Simulation summary

r2SCAN meta-GGA run on amorphous indium gallium oxide with an atomic In:Ga ratio of 3:1, O atom (bonded to 2 In and 1 Ga; 3.11 Å from the defect) at an O vacancy (charge +2; the missing O was bonded to 2 In and 1 Ga; nearest metals In at 2.4 Å, In at 2.5 Å, Ga at 3.0 Å, In at 3.2 Å and Ga at 3.4 Å) (remark: such values missed their lab check; a learned potential made the glass) finished: electric quadrupole coupling constant C_Q of the O-17 nucleus = 4.09 MHz, quadrupolar asymmetry = 0.63
LAK on r²SCAN geometries run on glassy Ga₂O₃, O atom (bonded to 3 Ga; 3.07 Å from the defect) at an O vacancy (charge +2; the missing O was bonded to 3 Ga; nearest metals Ga at 2.2 Å, Ga at 2.3 Å, Ga at 2.7 Å, Ga at 3.3 Å and Ga at 3.8 Å) (remark: such values missed their lab check; a learned potential made the glass) finished: electric quadrupole coupling constant C_Q of the O-17 nucleus = 5.76 MHz
r²SCAN with semicore states run on low-density amorphous InGaZnO₄ (5.53 g/cm³), O atom (bonded to 1 In and 2 Ga at 1.83 to 2.30 Å), undefected host, quenched structure no. 6 (remark: such values missed their lab check; a learned potential made the glass) finished: electric quadrupole coupling constant C_Q of the O-17 nucleus = -4.57 MHz
r2SCAN meta-GGA run on amorphous In-Ga-Zn oxide (In:Ga:Zn = 1:1:2), O atom (bonded to 2 In and 1 Ga at 1.85 to 2.15 Å), defect-free, quenched sample 2 (remark: such values missed their lab check; a learned potential made the glass) finished: electric quadrupole coupling constant C_Q of the O-17 nucleus = 4.31 MHz, quadrupolar asymmetry = 0.63
r2SCAN meta-GGA run on amorphous phase of In-Ga-Zn-O with 3:1:1 cation stoichiometry, O atom (bonded to 3 In and 1 Ga at 1.88 to 2.38 Å), undefected host, quenched structure no. 1 (remark: such values missed their lab check; a learned potential made the glass) finished: electric quadrupole coupling constant C_Q of the O-17 nucleus = -2.18 MHz, quadrupolar asymmetry = 0.47
LAK on r²SCAN geometries run on amorphous In-Ga-Zn oxide (In:Ga:Zn = 1:3:6), O atom (bonded to 1 In, 1 Ga and 1 Zn; 3.33 Å from the defect) at an O vacancy (charge 0; the missing O was bonded to 2 In, 1 Ga and 1 Zn; nearest metals Zn at 1.8 Å, In at 1.8 Å, Ga at 2.3 Å, In at 2.6 Å and Zn at 3.3 Å) (remark: such values missed their lab check; a learned potential made the glass; it may ionize in a larger cell) finished: electric quadrupole coupling constant C_Q of the O-17 nucleus = 4.22 MHz
r2SCAN meta-GGA run on amorphous phase of In-Ga-Zn-O with 10:1:1 cation stoichiometry, O atom (bonded to 2 In and 1 Ga; to 2 In, 1 Ga and 1 Zn without the defect; 3.07 Å from the defect) at an O vacancy holding one H (charge +1; as H on metal; the missing O was bonded to 3 In; nearest metals In at 2.1 Å, In at 2.3 Å, In at 2.4 Å, In at 2.9 Å and Zn at 3.2 Å) (remark: such values missed their lab check; a learned potential made the glass) finished: electric quadrupole coupling constant C_Q of the O-17 nucleus = 4.34 MHz, quadrupolar asymmetry = 0.86
HSE06 on r²SCAN geometries run on amorphous phase of In-Ga-Zn-O with 4:2:3 cation stoichiometry, O atom (bonded to 3 In and 1 Zn; 3.17 Å from the defect) at interstitial H (charge +1; as a hydroxyl; nearest metals Zn at 2.4 Å, In at 2.5 Å, Zn at 2.5 Å, In at 2.6 Å and In at 2.6 Å) (remark: such values missed their lab check; a learned potential made the glass) finished: electric quadrupole coupling constant C_Q of the O-17 nucleus = -4.01 MHz
r2SCAN meta-GGA run on amorphous phase of In-Ga-Zn-O with 1:3:2 cation stoichiometry, O atom (bonded to 3 Ga; to 1 In and 2 Ga without the defect; 3.36 Å from the defect) at an O vacancy (charge +2; the missing O was bonded to 1 In, 1 Ga and 1 Zn; nearest metals In at 2.4 Å, Zn at 2.4 Å, Ga at 3.2 Å, Ga at 3.3 Å and In at 3.4 Å) (remark: such values missed their lab check; a learned potential made the glass; includes a lasting rearrangement of the glass; the sign means little, as η is near 1) finished: electric quadrupole coupling constant C_Q of the O-17 nucleus = 5.67 MHz, quadrupolar asymmetry = 0.92
r2SCAN meta-GGA run on amorphous phase of In-Ga-Zn-O with 2:1:1 cation stoichiometry, O atom (bonded to 3 In at 2.04 to 2.10 Å), undefected host, quenched structure no. 4 (remark: such values missed their lab check; a learned potential made the glass) finished: electric quadrupole coupling constant C_Q of the O-17 nucleus = 4.25 MHz, quadrupolar asymmetry = 0.66
LAK on r²SCAN geometries run on amorphous In-Ga oxide (In:Ga = 1:1), O atom (bonded to 1 In and 2 Ga; 3.43 Å from the defect) at an O vacancy (charge 0; the missing O was bonded to 3 In and 1 Ga; nearest metals Ga at 1.7 Å, In at 2.0 Å, In at 2.5 Å, In at 2.7 Å and In at 3.2 Å) (remark: such values missed their lab check; a learned potential made the glass; it may ionize in a larger cell) finished: electric quadrupole coupling constant C_Q of the O-17 nucleus = 4.58 MHz
HSE06 on r²SCAN geometries run on amorphous gallium zinc oxide with an atomic Ga:Zn ratio of 5:1, O atom (bonded to 3 Ga; 3.43 Å from the defect) at interstitial H (charge -1; as H on metal; nearest metals Ga at 1.6 Å, Ga at 2.4 Å, Ga at 2.9 Å, Ga at 3.0 Å and Zn at 3.1 Å) (remark: such values missed their lab check; a learned potential made the glass; usually not the lowest form at this charge) finished: electric quadrupole coupling constant C_Q of the O-17 nucleus = 5.94 MHz
r²SCAN with semicore states run on amorphous In-Ga-Zn oxide (In:Ga:Zn = 4:1:1), O atom (bonded to 3 In and 1 Zn at 2.08 to 2.22 Å), defect-free, quenched sample 3 (remark: such values missed their lab check; a learned potential made the glass) finished: electric quadrupole coupling constant C_Q of the O-17 nucleus = -2.65 MHz
r²SCAN with semicore states run on amorphous indium gallium oxide with an atomic In:Ga ratio of 1:5, O atom (bonded to 1 In and 2 Ga at 1.81 to 2.32 Å), undefected host, quenched structure no. 2 (remark: such values missed their lab check; a learned potential made the glass; the sign means little, as η is near 1) finished: electric quadrupole coupling constant C_Q of the O-17 nucleus = 4.30 MHz
LAK on r²SCAN geometries run on glassy In₂O₃, O atom (bonded to 4 In; 3.58 Å from the defect) at interstitial H (charge -1; as a hydroxyl; nearest metals In at 2.6 Å, In at 2.7 Å, In at 2.8 Å, In at 2.9 Å and In at 3.0 Å) (remark: such values missed their lab check; a learned potential made the glass; metals trap two of the electrons, and in HSE06 such forms are almost never as stable as charge +1; includes a lasting rearrangement of the glass) finished: electric quadrupole coupling constant C_Q of the O-17 nucleus = 1.66 MHz
HSE06 on r²SCAN geometries run on amorphous In-Ga-Zn oxide (In:Ga:Zn = 2:2:1), O atom (bonded to 1 In, 2 Ga and 1 Zn at 1.82 to 2.31 Å), defect-free, quenched sample 6 (remark: such values missed their lab check; a learned potential made the glass; the sign means little, as η is near 1) finished: electric quadrupole coupling constant C_Q of the O-17 nucleus = 2.53 MHz